1. Co2MnMg (P4/mmm, no. 123), -0.75% biaxial strain in the (001) plane: DFT-HSE06 (remark: doubtful: it relaxed to a cell whose proportions differ from the given one's by over 8%) average DOS within approximately ±0.2 eV of the Fermi level 0.403 states/eV per atom, spin polarization near the Fermi level -28.78 %, largest local spin magnetic moment μ_spin 4.110 Bohr magnetons, total energy per atom referenced to zero strain 0.470 meV per atom, mean in-plane stress σ∥ (positive = tensile) -0.841 GPa
2. CrB-type VB, +2.4% biaxial strain in the (100) plane, other dimensions held: DFT-PBEsol average DOS within approximately ±0.2 eV of the Fermi level 0.332 states/eV per atom, mean magnitude of the group velocity on the Fermi surface 3.861 10⁵ m/s, total energy per atom referenced to zero strain 22.26 meV per atom, mean in-plane stress σ∥ (positive = tensile) 15.86 GPa
3. Al2Ir2LaB (P4/mmm, no. 123): MS-PBEl average DOS within approximately ±0.2 eV of the Fermi level 0.690 states/eV per atom
4. NiZrGe2 (P4/nmm, no. 129): DFT-PBEsol average DOS within approximately ±0.2 eV of the Fermi level 0.639 states/eV per atom, VRH shear modulus G 78.53 GPa, Hill-averaged Young's modulus 197.2 GPa, elastic stiffness constant C11 223.8 GPa, elastic stiffness constant C12 84.81 GPa, elastic stiffness constant C13 100.2 GPa
5. Cu3AsS4 (P-43m, no. 215): PBEsol+D3 average DOS within approximately ±0.2 eV of the Fermi level 0.279 states/eV per atom
6. PdIrGe4 (P4/mmm, no. 123): BLYP average DOS within approximately ±0.2 eV of the Fermi level 0.327 states/eV per atom
7. ordered Sn0.25Si0.75 (Cmcm, no. 63): WC average DOS within approximately ±0.2 eV of the Fermi level 0.178 states/eV per atom
8. Ta2WTi (Fm-3m): DFT-r2SCAN average DOS within approximately ±0.2 eV of the Fermi level 1.393 states/eV per atom, mean magnitude of the group velocity on the Fermi surface 4.669 10⁵ m/s
9. La2PtCu (Amm2): DFT-HSE06 average DOS within approximately ±0.2 eV of the Fermi level 0.745 states/eV per atom, mean magnitude of the group velocity on the Fermi surface 4.236 10⁵ m/s
10. ordered Pt2Ge0.5Si0.5 (P4mm, no. 99): DFT-HSE06 average DOS within approximately ±0.2 eV of the Fermi level 0.178 states/eV per atom
11. CuRu2Y3 (P4/mmm, no. 123): DFT-PBEsol average DOS within approximately ±0.2 eV of the Fermi level 0.521 states/eV per atom, VRH shear modulus G 44.26 GPa, Hill-averaged Young's modulus 115.9 GPa, elastic stiffness constant C11 191.3 GPa, elastic stiffness constant C12 45.45 GPa, elastic stiffness constant C13 73.08 GPa
12. TaVB4 (Immm): HISS average DOS within approximately ±0.2 eV of the Fermi level 0.246 states/eV per atom